Calculated properties

Task: estimate the r2SCAN result for Nb3Co on amorphous HfO2 (remark: a learned potential made the glass; this method failed a lab check: effective work function on HfO₂).
Answer: gate electrode EWF 3.763 eV

Task: estimate the dielectric-dependent PBE0 result for amorphous Si0.6Hf0.4O2 on Ga2AsP (remark: a learned potential made the glass; this method failed its lab check).
Answer: calculated Eg of the dielectric 7.980 eV

Q: What does r2SCAN+rVV10 with HSE06 band edges give for Pd(001) on Ca-ended CaZrO3(010) (orthorhombic perovskite structure)?
A: The n-type Schottky barrier height is 2.70 eV.

Task: estimate the HSE06 result for AgInS2(101) deposited on ZnSnP2(101), fit 2 (remark: this method missed its lab check).
Answer: valence-band edge of AgInS2 above that of ZnSnP2 -0.32 eV and conduction-band edge of AgInS2 above that of ZnSnP2 -0.58 eV

Q: What does r2SCAN+rVV10 with HSE06 band edges give for AgInSe2(110) with a ThGe(100) overlayer (remark: this method failed a lab check: a barrier's change between two metals on one substrate)?
A: The n-type Schottky barrier height is -0.14 eV and the p-type Schottky barrier height is 1.03 eV.

Q: What does r2SCAN+rVV10 with HSE06 band edges give for Mg3Sb2(10-11) deposited on Rb2S(111)?
A: The valence-band edge of Mg3Sb2 above that of Rb2S is 1.61 eV and the conduction-band edge of Mg3Sb2 above that of Rb2S is -0.83 eV.

Q: What does r2SCAN give for an AlMn gate electrode on amorphous HfSiO4 (remark: a learned potential made the glass)?
A: The vacuum WF of the gate electrode with the dielectric removed is 4.203 eV and the work of separation with slabs frozen at the interface geometry is 0.851 J/m^2.

Q: What does r2SCAN+rVV10 with HSE06 band edges give for cubic ZnS(100) with a CuSe2(010) overlayer (remark: this method failed a lab check: a barrier's change between two metals on one substrate)?
A: The n-type Schottky barrier height is 2.87 eV and the p-type Schottky barrier height is 0.54 eV.

Q: What does r2SCAN give for a Pt3Ir gate electrode on amorphous ZrO2 (remark: a learned potential made the glass)?
A: The vacuum WF of the gate electrode with the dielectric removed is 5.327 eV and the work of separation with slabs frozen at the interface geometry is 1.575 J/m^2.

Task: estimate the HSE06 result for C49-TiSi2(010)/Si(001) interface with Al substituted for Si (1.69×10¹⁴/cm²) (remark: a nearly equal site gives another shift; an idealized interface; the same calculation in r2SCAN failed its lab check).
Answer: ΔφBn, doped minus clean interface 0.26 eV

Task: estimate the r2SCAN result for an Yb3Ge5/AlGaN2(10-10) Schottky junction.
Answer: interfacial energy per unit area (γ_int) 1.20 J/m^2

Q: What does r2SCAN give for a TaPd3/Ge(100) Schottky junction?
A: The interfacial energy per unit area (γ_int) is 0.34 J/m^2.

Q: What does r2SCAN+rVV10 give for Ti5Si3(10-10)/PrPt2(100)?
A: The W_sep is 3.51 J/m^2, the smallest cross-interface atomic separation is 2.42 Å and the interfacial contact potential is -0.51 eV.

Q: What does r2SCAN+rVV10 give for Fm-3m CeO2(111) on P-3m1 La2O3(0001)?
A: The W_sep is 2.13 J/m^2, the smallest cross-interface atomic separation is 2.36 Å and the dipole-induced potential shift at the interface is 0.96 eV.

Task: estimate the r2SCAN+rVV10 result for Fm-3m NdTe(100) on Fd-3m LaPt2(100).
Answer: W_sep 1.49 J/m^2, smallest cross-interface atomic separation 2.70 Å and interfacial contact potential -0.53 eV

Q: What does r2SCAN+rVV10 give for CuPd(110) on Mo2N(101) (anti-anatase structure)?
A: The W_sep is 3.20 J/m^2, the work of adhesion (capped at twice the metal surface energy) is 3.20 J/m^2, the Young–Dupré contact angle is 50 ° and the equilibrium interfacial distance d0 is 1.80 Å.

Task: estimate the HSE06 result for C in place of Ge or Si at the interface of Si0.75Ge0.25 on Si(110) (1.19×10¹⁴ per cm²) (remark: the alloy is an ordered stand-in).
Answer: segregation energy relative to bulk silicon -0.07 eV, segregation energy E_seg from the Si0.75Ge0.25 interior -0.03 eV, partitioning energy (bulk Si0.75Ge0.25 minus bulk Si) -0.04 eV and change in ΔEv and ΔEc (Si0.75Ge0.25 − Si) -0.01 eV

Q: What does r2SCAN give for a NiSi/Si(100) Schottky junction, with interfacial Sc?
A: The interfacial energy per unit area (γ_int) is 0.97 J/m^2.

Q: What does r2SCAN give for a Ti3Rh5/Ga2AsSb(001) Schottky junction?
A: The interfacial energy per unit area (γ_int) is 0.64 J/m^2.

Task: estimate the r2SCAN+rVV10 result for TiH2(101)/WTe2(001).
Answer: W_sep 0.53 J/m^2, smallest cross-interface atomic separation 2.60 Å and interfacial contact potential -0.47 eV

Q: What does r2SCAN+rVV10 with HSE06 band edges give for Pnma GeS(100) on P-3m1 HfS2(0001)?
A: The valence-band edge of GeS above that of HfS2 is 1.43 eV and the conduction-band edge of GeS above that of HfS2 is 1.27 eV.

Q: What does r2SCAN+rVV10 with HSE06 band edges give for InAs(110) deposited on K2O(110)?
A: The valence-band edge of InAs above that of K2O is 1.64 eV and the conduction-band edge of InAs above that of K2O is -1.29 eV.

Task: estimate the r2SCAN result for a TaMoN/Ga2AsSb(001) Schottky junction.
Answer: interfacial energy per unit area (γ_int) 0.76 J/m^2

Task: estimate the r2SCAN+rVV10 with HSE06 band edges result for NaMgAs(001) deposited on Ca2ZnN2(001).
Answer: valence-band edge of NaMgAs above that of Ca2ZnN2 -0.56 eV and conduction-band edge of NaMgAs above that of Ca2ZnN2 -0.41 eV